r²SCAN+rVV10 gives YPdGa$_2$ [Cmcm] a ρ of 7.67 g cm⁻³, a formation energy ΔE$_{cp}$ relative to the most competing phases of -26 meV/atom, an E$_{coh}$ of 4.58 eV/atom and an electronic DOS g(E$_F$) of 0.37 per eV per atom.
HSE06, as a correction to r²SCAN+rVV10 predicts that the (001) surface plane of Ba$_2$HgO$_2$Cl$_2$ [C2/m] has an IP (HSE06) of 6.45 eV and a HSE06 electron affinity of 1.40 eV.
DFT (r2SCAN) predicts that Ba$_2$Ni$_2$Hg [Cmmm] has a B$_0$ of 25 GPa.
r²SCAN+rVV10 predicts that the (010) surface of Y2OsC2 [Pnma] has a workfunction of 3.53 eV.
r²SCANh predicts that Cu$_8$Cd$_3$Sn$_4$MoTe$_8$Se$_8$ [Imm2] has a magnetic moment of 0.05 μ_B/atom.
r²SCAN+rVV10 predicts that the (01-1) surface plane of Hg$_8$Cd$_3$WTe$_{12}$ [P1] (remark: perhaps lowered by a distortion) has an E$_{surf}$ of 0.28 J/m^2.
DFT (r2SCAN) predicts that Y$_{31}$TcAg$_{32}$ [Im-3m] has a ΔH$_f$ of -0.29 eV/atom.
DFT (r2SCAN) predicts that V$_2$BC [Cmcm] has a surface formation energy of the most favourable termination of the easiest face at the C-rich extreme of 1.56 J/m^2 and an electron work function for the energetically most favorable surface orientation and termination in the carbon-rich limit of 4.00 eV.
r²SCAN+rVV10 gives RbNa2Ag3P2 [R-3m] a volume of 23.2 Å³/atom.
r²SCAN+rVV10 gives Zn$_3$BeSe$_4$ [P-43m] a ρ of 5.14 g cm⁻³, a formation energy ΔE$_{cp}$ relative to the most competing phases of 15 meV/atom and an E$_{coh}$ of 3.30 eV/atom.
DFT (r2SCAN) gives WRh$_3$ [P6$_3$/mmc] a ΔH$_f$ of -0.28 eV/atom.
DFT (r2SCAN) predicts that Ca$_2$AlCrO$_5$ [Ima2] has a B$_0$ of 149 GPa.
r²SCAN+rVV10 predicts that Th$_2$AlC$_2$ [I4/mmm] has a ΔH$_f$ of -0.48 eV/atom.
DFT (r2SCAN) predicts that the (100) surface of RbNa3Li12Ge4O16 [I4/m] has an E$_{surf}$ of 0.99 J/m^2.
HSE06+D3 predicts that SrSb$_2$F$_{12}$ [P-4m2] has a theoretical bandgap of 7.67 eV.
r²SCAN+rVV10 predicts that the (0001) surface of BaAl(BO3)F2 [P-62c] has an E$_{surf}$ of 0.82 J/m^2.